Calculated properties

According to B3LYP+SOC, triclinic Cu4In4Te3SeS4 (P1) (remark: doubtful: the k-mesh, or the interpolation on it, may be too coarse) has a mixing energy relative to CuInSeS and CuInTeS in the P1 structure of 5.890 meV/atom.